First-principles data

r²SCAN gives AgBiOTe [P4/nmm] a Bader partial charge averaged over Ag sites of 0.17 e, a Bader partial charge averaged over Bi sites of 1.67 e, a Bader partial charge averaged over O sites of -1.23 e and a Bader partial charge averaged over Te sites of -0.61 e.